Computed values

According to PBE, a freestanding sheet of In₄TeSe₂S (Cm, no. 8) (1 monolayer) (remark: doubtful) has an electron affinity χ of 3.95 eV.
According to PBEsol, NaBiSSe(11-20) surface (R3m, no. 160) (6.1 Å slab) has an electron affinity χ of 3.96 eV.